First-principles data

Crystal; Space group; Method; Volume per atom [Å3/atom]
sodium perrhenate (NaReO₄); #141; vdW-DF; 17.5
In2Ga2Se3Te; P3m1; SevenNet-0+D3(BJ) (machine-learned potential); 28.4
SnSi₂C₃; #156; PBE; 12.4
CuGaSSe; I212121; PET-OMAD-S (machine-learned potential); 19.8